DFT results

## ZrCoC(10-10) surface (space group P-62m), 15.4 Å thick film
PBEsol+DMFT results
largest lasting moment of a d shell in the paramagnet: 0.566 μB
largest instantaneous moment of a d shell: 1.551 μB
mass enhancement of the quasiparticles: 1.687

## MnFe₃Si₄ (space group R3), Ga substitutional on Si (Ga_Si) (next to 6 Fe, 1 Mn and 6 Si), site fraction 1/16
DFT-HSE06 results
remark: doubtful
substitution energy: -0.03 eV